Computed values

We ran r2SCAN+rVV10 on the reaction N-H* + WF6 → N-WF5* + HF on amorphous Si3N4 with 4.3×10¹⁴ cm⁻² NH2 and 4.3×10¹⁴ cm⁻² NH (A = 1.16 nm² per cell) (remark: its edge-sharing tetrahedra may be unusually reactive; one patch of a glass that a learned potential made; the slab has a lower form) and found that its length of the W-N bond created by the reaction, measured in the product is 1.90 Å.